| Compound | Space group | Case | Method | Result |
|---|---|---|---|---|
| Nb1 O4 V1 | P4̄2₁m, #113 | - | LAK | maximum atom-resolved spin moment 1.801 μB |
| Ba5 N6 Y1 | C2/m, #12 | - | MACE-MPA-0 (machine-learned potential) | E_f -0.21 eV atom⁻¹ |
| Ta5Mn4Co | P4/mmm | at 16 GPa | PBEsol+DMFT | largest long-lived d-shell local moment in the paramagnetic state 0.708 μB; maximum equal-time d-shell moment 1.730 μB; mass enhancement factor 1.685 |
| Ca2 H2 O3 | P3̄m1, #164 | under uniaxial strain of -1.6% in the [112̄0] direction | HSE06 | calculated minimum direct energy gap 5.704 eV; median optical transition energy 11.78 eV |